BaNiAl4 [Cmcm] | DFT-r2SCAN | bandwidth of hyperbolic dispersion: 0.00 eV | average interband ε₂ between 800 and 2500 nm: 42